{"compound": "vanadium chromium boride (V3CrB2)", "space_group": "Fmm2", "method": "r²SCAN", "remark": "doubtful: the cell and its end members may not have kept one structure", "mixing energy relative to Cr2B and V2B in the I4/mcm structure [meV atom⁻¹]": -1.991}